compound	symmetry	case	method	remark	result
hydroxylated m-ZrO2(-111), 4.5 bridging OH groups per nm²	-	ordered monolayer of the silanetriol C12H28O3Si (O-H* + R-Si(OH)3 → O-Si(OH)2R* + H2O, R = dodecyl), 2.25 molecules per nm², 1 per cell	r2SCAN+rVV10 on rev-vdW-DF2 geometries	not checked against measurements; the silanes aren't cross-linked; protons moved, so the layer isn't quite the equation's product; includes a rearrangement of the surface	reaction energy per molecule (from the uncoated surface and the gas, negative if favourable) -2.43 eV
cubic In2O3	-	C_O-Ti_In associate, charge +2, spin 1/2, on the In site with 6 O at a mean 2.19 Å, about C1 symmetry, nucleus: In with 5 O at 2.12 to 2.16 Å, 3.46 Å from the atom with the most spin	HSE06	-	quadrupole coupling eQVzz/h of ¹¹⁵In 242 MHz; field-gradient asymmetry η 0.34; net spin on the atom (in its Voronoi cell) 0.005 electrons; net s spin on the atom (in its PAW sphere) 0.001 electrons; net p spin on the atom (in its PAW sphere) 0.002 electrons; net d spin on the atom (in its PAW sphere) 0.001 electrons
bulk LaCl3	P63/m	etch reaction LaCl3(s) + 3 HI(g) → LaI3(g) + 3 HCl(g)	ωB97M-V//r2SCAN+rVV10	only r2SCAN+rVV10 has a lab check's verdict	overall reaction energy per atom removed 3.91 eV
WSi2(112) surface reaction Si3H8* → SiH3SiHSiH3* + H* (tetragonal structure, Si-terminated slab, 14.5 at./nm² of preadsorbed Si)	-	1.24 nm² cell	optB88-vdW//rev-vdW-DF2	the same calculation in rev-vdW-DF2 missed its lab check on clean surfaces' barriers; the surface itself rearranges; the layer rearranges into a lower form than its reference; an adsorbed state may be short-lived; the search may have missed a lower arrangement of the layer	activation barrier from the adsorbed reactant 0.40 eV
dissociation of adsorbed AlF3 into adsorbed AlF2 and F on the C-covered, Al-terminated Al3Ta(110) surface (8.6 C nm⁻²)	-	1.4 nm² cell	optB88-vdW//rev-vdW-DF2	the same calculation in rev-vdW-DF2 missed its lab check on clean surfaces' barriers; the layer has a lower arrangement that the search missed; the surface itself rearranges; counts from the reactant's rearranged layer; the top may be too high, as its layer is in a higher form than the reactant's; may include a further rebuilding of the surface; any barrier to entering the layer is left out	energy of the transition state relative to the gas-phase reactant -2.45 eV
WH(CH3)5 + H2 → WH2(CH3)4 + CH4 (gas-phase protonolysis)	-	-	PW6B95-D3(BJ)//ωB97X-D3(BJ)	the same calculation in ωB97M-V missed its lab check on activation energies	activation enthalpy at 298 K (from separated reactants, singlet path) 31.1 kJ/mol
the reactant complex of the gas-phase insertion MoO2Cl2 + GeH2 → MoO2(GeH2Cl)Cl	-	singlet	PW6B95-D3(BJ)//ωB97X-D3(BJ)	not checked against measurements	enthalpy at 298 K relative to the separated reactants -96.1 kJ/mol
4H-SiC	P6_3mc	Nb_Si, 4H polytype, charge 0, spin 1/2, on the quasi-cubic site of Si, about C1 symmetry, nucleus: Si with 4 C at 1.85 to 1.89 Å, 3.11 Å from the atom with the most spin	PBEsol on HSE06 geometries	not fully relaxed; the isotropic part lacks core polarization	isotropic ²⁹Si hyperfine coupling a -56.5 MHz; axial ²⁹Si hyperfine coupling b (A∥ = a + 2b) -2.01 MHz
HfZrO4	Pc	Zn on Hf's site, polar orthorhombic phase, Hf and Zr in alternate (001) planes, charge -1, spin 1/2, about C1 symmetry, nucleus: O with 1 Zn at 2.09 Å, 1 Hf at 2.26 Å and 1 Zr at 2.28 Å, with the most spin	DD-PBE0 on HSE06 geometries	this charge is never the stable one	isotropic ¹⁷O hyperfine coupling a -45.0 MHz; axial ¹⁷O hyperfine coupling b (A∥ = a + 2b) -123 MHz; quadrupole coupling eQVzz/h of ¹⁷O -13.7 MHz; net spin on the atom (in its Voronoi cell) 0.828 electrons
hafnon (HfSiO4)	-	P_Si-H_i associate, charge -2	r²SCAN	-	Bader charge of O (one atom 3.2 Å from the defect's centre) -1.47 e; Bader charge of O (one atom 3.4 Å from the defect's centre) -1.21 e; Bader charge of Hf (one atom 3.5 Å from the defect's centre) 2.72 e; Bader charge of O (one atom 3.6 Å from the defect's centre) -1.43 e; Bader charge of Si (one atom 3.8 Å from the defect's centre) 3.16 e; Bader charge of Hf (one atom 4.0 Å from the defect's centre) 2.72 e
wurtzite AlN	P6_3mc	Mg_Al-Zn_Al associate, charge -1, spin 1/2, about Cs symmetry, nucleus: Zn with 4 N at 1.97 to 2.11 Å, part of the defect, 2.11 Å from the atom with the most spin	PBEsol on HSE06 geometries	-	quadrupole coupling eQVzz/h of ⁶⁷Zn 33.5 MHz; net spin on the atom (in its Voronoi cell) 0.065 electrons
amorphous In-Ga-Zn-O (In:Ga:Zn = 1:4:1)	-	defect-free, quenched sample 5	r2SCAN ΔSCF	such values missed their lab check; a learned potential made the glass	change in the mean binding-energy difference O 1s less In 3d (relative to crystalline In2O3) 0.12 eV; change in the mean binding-energy difference O 1s less Ga 2p (relative to crystalline β-Ga2O3) -0.25 eV; change in the mean binding-energy difference O 1s less Zn 2p (relative to crystalline ZnO) -0.21 eV
Ge(001)-(2×1) with no spectator adsorbates around the reaction site	-	reaction Al(CH3)2* → AlCH3* + CH3* (decomposition of an adsorbed fragment; the group's CH3 moves to a surface Ge atom that is three or more bonds from its site, and its Al atom bonds to a surface Ge atom that is two bonds from its site) at the two atoms of one dimer (Ge-Al(CH3)2 and Ge-CH3), 2.56 nm² cell	transition-state theory on rev-vdW-DF2//r2SCAN+rVV10	r2SCAN+rVV10 missed its lab check on barriers; a state with two lone dangling bonds may have a lower, spin-polarized form	log10 of the rate constant of crossing the barrier in s⁻¹ (300 °C) 6.8; log10 of the rate constant of crossing the barrier in s⁻¹ (400 °C) 7.6; log10 of the rate constant of crossing the barrier in s⁻¹ (500 °C) 8.1
monoclinic Ga2O3	-	Mo_Ga, on the Ga site with 4 O neighbours at a mean 1.84 Å, net spin 0 μB at charge +3 and 1 μB at charge +2, in a metastable form at charge +2	HISS	such values missed their lab check	relaxation energy (charge +3, from the geometry of charge +2) 1.36 eV; Huang Rhys factor (charge +3, from the geometry of charge +2) 36; effective phonon energy (charge +3, along the +3/+2 configuration coordinate) 33 meV; relaxation energy (charge +2, from the geometry of charge +3) 1.37 eV; Huang Rhys factor (charge +2, from the geometry of charge +3) 35; effective phonon energy (charge +2, along the +3/+2 configuration coordinate) 34 meV
single interstitial Zr atom in a-MoN	-	relaxed from the largest voids, mean over sites	RPBE on r2SCAN geometries	the same calculation in r2SCAN missed its lab check; a learned potential made the glass; a lower path may be missing; the glass settled further at some sites; some hops don't start from their lowest state; single hops understate the barrier to diffusion	barrier of the easiest single hop 1.65 eV; solution energy at the easiest hop's saddle (against bulk Zr) -0.35 eV
Al(CH3)2(NH2) + NH3 → Al(CH3)(NH2)2 + CH4 (gas-phase protonolysis)	-	-	ωB97X-D3(BJ)	-	activation entropy at 298 K and 1 bar (from separated reactants, singlet path) -137.4 J/(mol K); zero-point contribution to the activation enthalpy (from separated reactants, singlet path) -4.5 kJ/mol
transition state for the gas-phase protolysis reaction Al(C2H5)2Cl + HCl → Al(C2H5)Cl2 + C2H6	-	singlet path	ωB97X-D3(BJ)	-	Al-C distance (breaking bond) 2.03 Å; Al-C Mayer bond order (breaking bond) 0.84; H-Cl distance (breaking bond) 1.41 Å; H-Cl Mayer bond order (breaking bond) 0.66; Al-Cl distance (forming bond) 2.46 Å; Al-Cl Mayer bond order (forming bond) 0.47
single F-for-O substitution in amorphous-phase InGaZnO4	-	at an O site originally bonded to Ga at 1.89 Å, Ga at 1.89 Å, In at 2.20 Å, Fermi level at the conduction band minimum, against ½F2 and ½O2	HISS	a learned potential made the glass; not checked against measurements; one site in one model; includes a lasting rearrangement of the glass	formation energy (charge +1) -0.60 eV
α-cristobalite SiO2(101) with 4.9 single silanols per nm²	-	reaction La-O-H* + SiH(NMe2)3 → La-O-SiH(NMe2)2* + HNMe2 (next cycle's ligand exchange; following O-H* + LaCp3 → O-La(C5H5)2* + CpH and then O-La(C5H5)2* + H2O → O-La(C5H5)(OH)* + CpH and then O-La(C5H5)(OH)* + H2O → O-La(OH)2* + CpH; the grafted La is bonded to two O and two OH of the surface), 1.63 nm² cell	RPBE//r2SCAN+rVV10	r2SCAN+rVV10 missed its lab check on barriers; a higher saddle may lie on the way; the by-product is still bonded; the reference surface relaxed to a lower form; the starting fragment isn't quite the equation's	reverse barrier (from the adsorbed products) 0.56 eV; overall barrier (largest rise from any state to a later one, desorption included) 0.54 eV
hydrogen ingress at the (100) face of copper	-	the most weakly bound atom of an adsorbed layer of 15.4 H atoms/nm² (9 per cell), with the others left on the surface, from its most stable site on the surface to that up to 2.15 Å deep, no tunneling	r2SCAN+rVV10 + harmonic transition-state theory on rescaled rev-vdW-DF2 geometries and vibrations	not checked against measurements; a lower minimum on the outer side makes the barrier from there higher; rough, as the saddle is mainly a motion of other atoms; the saddle leads to a state with another adatom moved	log10 of the rate constant in s⁻¹ (200 °C) 8.3; log10 of the rate constant in s⁻¹ (300 °C) 9.1; log10 of the rate constant in s⁻¹ (400 °C) 9.7
c-Si	-	Al_Si-Te_Si associate, charge 0, spin 1/2, about C3v symmetry, nucleus: Si with 4 Si at 2.36 Å, 4.49 Å from the atom with the most spin, mean of 3 alike	PBEsol on HSE06 geometries	the cell is far too small for this state; the isotropic part lacks core polarization	isotropic ²⁹Si hyperfine coupling a -23.7 MHz; axial ²⁹Si hyperfine coupling b (A∥ = a + 2b) 0.04 MHz
the aqueous conversion of [V(C3H2O4)(H2O)4]⁺ (octahedral, triplet, ligand bound by 2 carboxyl O) to [V(C3H3O4)(OH)(H2O)4]⁺ (octahedral, triplet, ligand bound by 1 carboxyl O, protonated at carboxyl O)	-	balanced by liquid water; ligand, in any protonation state: malonate	r2SCAN-D4/SMD//B3LYP-D4 with no outer waters	not checked against measurements	standard Gibbs energy change at 25 °C 7.9 kJ/mol
amorphous Si2N2O with 1.7 NH2, 3.4 OH and 3.4 NH per nm²	-	reaction NH2* + MeOH → OMe* + NH3 (surface group's replacement), 1.18 nm² cell	r2SCAN+rVV10	not checked against measurements; its edge-sharing tetrahedra may be unusually reactive; one patch of a glass that a learned potential made	transition-state energy (relative to the separated reactants) 0.32 eV; reverse barrier (from an intermediate) 1.29 eV
elementary step H2O(ad) → OH(ad) + H(ad) on acac-modified Mo(110) (ligand density 2.3 nm⁻²)	-	1.75 nm² cell, acac: acetylacetonate	rev-vdW-DF2	not checked against measurements; the layer rearranges into a lower form than its reference; the layer has a lower arrangement that the search missed	reaction energy (each species adsorbed separately) -1.09 eV